Simulation summary

BeZnSn2As4 (I-4), (100) surface, 5.7 Å film | HSE | average nearest-neighbor distance: 2.390 Å | extent of the slab's atomic coordinates along the surface normal: 5.178 Å | minimum distance between any two atoms: 2.198 Å
α-Sr2VO4 (I4/mmm), (100) surface, 3.8 Å film | r²SCAN | average nearest-neighbor distance: 2.034 Å | extent of the slab's atomic coordinates along the surface normal: 2.884 Å | minimum distance between any two atoms: 1.808 Å
B1 scandium monoselenide, (110) slab, d_slab = 3.8 Å | r²SCAN | average nearest-neighbor distance: 2.579 Å | extent of the slab's atomic coordinates along the surface normal: 2.432 Å | minimum distance between any two atoms: 2.579 Å
Mg2Zn2Al (P4/mbm), (100) surface, 6.6 Å film | r²SCAN | average nearest-neighbor distance: 2.595 Å | extent of the slab's atomic coordinates along the surface normal: 5.164 Å | minimum distance between any two atoms: 2.488 Å
Ir₅Rh₄ (I4/mmm, no. 139), (001) slab, d_slab = 5.7 Å | r²SCAN | average nearest-neighbor distance: 2.634 Å | extent of the slab's atomic coordinates along the surface normal: 3.705 Å | minimum distance between any two atoms: 2.629 Å
YAg₂Al (Fm3̄m, no. 225), (110) slab, d_slab = 9.5 Å | r²SCAN | average nearest-neighbor distance: 2.833 Å | extent of the slab's atomic coordinates along the surface normal: 7.754 Å | minimum distance between any two atoms: 2.742 Å
RhPd₂In₆ (P3̄m1, no. 164), (0001) slab, d_slab = 10.8 Å | r²SCAN | average nearest-neighbor distance: 2.724 Å | extent of the slab's atomic coordinates along the surface normal: 8.760 Å | minimum distance between any two atoms: 2.695 Å
BaCa₂Sn (Cmcm, no. 63), (001) slab, d_slab = 18.0 Å | r²SCAN | average nearest-neighbor distance: 3.379 Å | extent of the slab's atomic coordinates along the surface normal: 17.09 Å | minimum distance between any two atoms: 3.191 Å